Computed values

Calculations on NbCoRh2 (P4/mmm, #123) with DFT (r2SCAN) yield a bulk resistivity times mean free path along the axis where the product is largest of 19.4 ×10⁻¹⁶ Ω m². With DFT (r2SCAN), we obtain for KMnP (P4/nmm, #129) an electron DOS effective mass of 3.7 m_e, an effective density of states for electrons at T = 300 K of 1.8e+20 per cm³, a gap to the next-higher conduction band in the same spin channel of 0.00 eV, a m_h of 0.85 m_e, a hole DOS effective mass of 3.0 m_e and an effective DOS N_v (T = 300 K) of 1.3e+20 per cm³. With DFT (r2SCAN), we obtain for UOsB4 (Cmmm, #65) a B 2p PDOS per atom integrated over occupied states of 2.3 and a centroid of the occupied B 2p PDOS (E_F = 0) of -5.21 eV. Calculations on HfCuIn2 (P4/mmm, #123) with DFT (r2SCAN) yield a CIELAB lightness of 78, a color coordinate a* of -2, a CIE b* of 1 and a chroma in the CIE L*a*b* colour space of 2. With DFT (r2SCAN), we obtain for La3CuN (Pnma, #62) an unscreened Drude plasma energy of 2.36 eV, a minimum unscreened plasma energy over polarizations of 2.02 eV, an energy of the lowest-lying plasmon of 11.37 eV, a plasmonic quality factor −ε_1/ε_2 at 633 nm of 0.42, a solar absorptance at zero transmittance of 44 % and a VLT (10 nm film) of 37 %. With r2SCAN+rVV10, we obtain for Rb3BaCe2S6 (C2/m) a C46 of 8.5 GPa. With DFT (r2SCAN), we obtain for Pt5AlGe (P4/mmm, #123) an absorptive part of the interband relative permittivity at 0.5 eV of 30, an absorptive part of the interband relative permittivity at 0.75 eV of 22, an absorptive part of the interband relative permittivity at 1 eV of 19, an absorptive part of the interband relative permittivity at 1.25 eV of 25, an absorptive part of the interband relative permittivity at 1.5 eV of 44 and an absorptive part of the interband relative permittivity at 2 eV of 32. Calculations on ordered ZnTe0.5S0.5 (P-4m2, #115) with r2SCAN shifted to the HSE06 gap yield a RI (long-wavelength limit) of 2.54, an ion-clamped dielectric constant of 6.44, an optical constant n at 589 nm of 2.76, an optical anisotropy Δn in the long-wavelength limit of 0.019, a birefringence value (Δn) at λ = 589 nm of 0.050 and a direct-transition absorption onset at α = 1 × 10⁴ cm⁻¹ of 2.02 eV.